With DD-r²SCAN, we obtain for the complex formed by a substitutional C impurity at the Si site and a K interstitial defect (C_Si–K_i) in quartz (SiO2) (P3_221) (most stable geometry for each charge state) (remark: depends on the cell's size; not checked against measurements) a pressure coefficient of the transition level's height above the valence band (+1/0) of 238 meV/GPa and a pressure coefficient of the transition level's depth below the conduction band (+1/0) of -109 meV/GPa.